HSE06 predicts that Ca3N3W(0001) [P63/m] (thickness t = 5.0 Å) has a work function of 2.85 eV. PBEsol gives CoTi(010) [Pnma] (thickness t = 12.2 Å) a work function of 4.49 eV. r2SCAN predicts that Co4Ni3Ru [Pmm2] (remark: doubtful) has a bulk modulus of 217 GPa. PBEsol gives a platinum dopant on an iron site in Fe4MnO8Zn [F-43m] (1-in-8 replacement) a largest spin moment on one atom of 3.793 μB. LDA gives a neutral C interstitial in Mg3Ni2Ga [Fd-3m] (24-atom cell, from the pure elements) (remark: doubtful: it includes the strain energy of another functional's geometry) a formation energy of 3.16 eV. PBEsol predicts that CV3(100) [Pmmn] (thickness t = 8.3 Å) has a work function of 4.53 eV. r2SCAN+rVV10 predicts that an oxygen dopant on a chlorine site (1-fold site) in Cl2PtTe [P21/m] (1-in-16 replacement) has a net spin moment of the cell of 1 μB and a largest spin moment on one atom of 0.267 μB. HSEsol gives AuCsPRb [P21/m] a calculated widest gap near the Fermi level of 1.262 eV and a calculated gap between filled and empty levels of 1.262 eV.